DFT results

TS3 for H2O-mediated Si-O bond rupture in Si(OH)₃-OSi(OH)₂F, a cluster representing SiO₂, in aqueous solution, 3 further explicit waters, in pure water, associative path; at this point: Si-O breaks and H transfer by ωB97M-V/SMD//B3LYP-D4 => Si–O(leaving group) Wiberg bond index 0.37, IAO charge on the central Si atom 1.88 e, leaving-oxygen IAO charge -0.94 e